First-principles data

compound	space group	system	functional	theoretical energy band gap [eV]
orthorhombic La2NiGaSi2 (100)	Imm2, no. 44	6.2 Å thick layer	HSE	0.00